Simulation summary

## AgCu2Al (Pmmn), (100) surface, 12.9 Å film
vdW-DF-C09 results
electronic density of states near the Fermi level (within about 0.2 eV): 0.385 states/eV per atom